Computed values

Q: What does r2SCAN+rVV10 give for La₅PTe₄ (I4/mmm)?
A: The average Bader volume per La atom is 24.4 Å3, the average Bader volume per P atom is 36.1 Å3 and the average Bader volume per Te atom is 41.7 Å3.

Task: estimate the DFT (r2SCAN) result for Ba3ZnSi2 (P21/c).
Answer: average Bader volume per Ba atom 34.1 Å3, average Bader volume per Zn atom 30.7 Å3 and average Bader volume per Si atom 46.5 Å3

Task: estimate the DFT (r2SCAN) result for CuPt-ordered Ga2AsP (R3m).
Answer: average Bader volume per Ga atom 15.7 Å3, average Bader volume per As atom 27.9 Å3 and average Bader volume per P atom 26.6 Å3

Task: estimate the r2SCAN+rVV10 result for In₂Na₂GeS₆ (Cc).
Answer: average Bader volume per Na atom 10.2 Å3, average Bader volume per In atom 18.2 Å3, average Bader volume per Ge atom 12.4 Å3 and average Bader volume per S atom 34.1 Å3

Q: What does r2SCAN+rVV10 give for silver antimony sulfide (AgSbS₂) (P2₁/m)?
A: The average Bader volume per Ag atom is 21.1 Å3, the average Bader volume per Sb atom is 20.6 Å3 and the average Bader volume per S atom is 24.2 Å3.

Q: What does DFT (r2SCAN) give for InTlO₃ (R3̄)?
A: The average Bader volume per Tl atom is 16.1 Å3, the average Bader volume per In atom is 12.1 Å3 and the average Bader volume per O atom is 13.2 Å3.

Q: What does DFT (r2SCAN) give for Pd₃Y₄ (R3̄m)?
A: The average Bader volume per Y atom is 17.7 Å3 and the average Bader volume per Pd atom is 32.4 Å3.

Task: estimate the DFT (r2SCAN) result for Cu₄BaSbAs₂ (P4/mmm).
Answer: average Bader volume per Ba atom 26.2 Å3, average Bader volume per Cu atom 14.7 Å3, average Bader volume per Sb atom 24.3 Å3 and average Bader volume per As atom 25.3 Å3

Q: What does DFT (r2SCAN) give for Fe₅YP₃ (Pnma)?
A: The average Bader volume per Y atom is 13.6 Å3, the average Bader volume per Fe atom is 11.1 Å3 and the average Bader volume per P atom is 16.9 Å3.

Task: estimate the DFT (r2SCAN) result for Pt₆Ni₅Nb (Cmmm).
Answer: average Bader volume per Nb atom 11.2 Å3, average Bader volume per Ni atom 10.3 Å3 and average Bader volume per Pt atom 16.7 Å3

Q: What does DFT (r2SCAN) give for RhHf₃O (Cmcm)?
A: The average Bader volume per Hf atom is 15.2 Å3, the average Bader volume per Rh atom is 24.9 Å3 and the average Bader volume per O atom is 10.7 Å3.

Task: estimate the DFT (r2SCAN) result for Al₆Co₅Fe (Cmmm).
Answer: average Bader volume per Fe atom 18.1 Å3, average Bader volume per Co atom 17.7 Å3 and average Bader volume per Al atom 4.8 Å3

Q: What does DFT (r2SCAN) give for Ti2Co3Ga2 (R-3m)?
A: The average Bader volume per Ti atom is 9.8 Å3, the average Bader volume per Co atom is 14.5 Å3 and the average Bader volume per Ga atom is 15.4 Å3.

Q: What does DFT (r2SCAN) give for NiBaN (P4/mmm)?
A: The average Bader volume per Ba atom is 25.2 Å3, the average Bader volume per Ni atom is 19.1 Å3 and the average Bader volume per N atom is 14.1 Å3.

Q: What does DFT (r2SCAN) give for Co₂NdB₂ (I4/mmm)?
A: The average Bader volume per Nd atom is 18.3 Å3, the average Bader volume per Co atom is 11.3 Å3 and the average Bader volume per B atom is 11.1 Å3.

Q: What does DFT (r2SCAN) give for CaIr2Zn9 (I41/amd)?
A: The average Bader volume per Ca atom is 14.4 Å3, the average Bader volume per Ir atom is 22.1 Å3 and the average Bader volume per Zn atom is 14.4 Å3.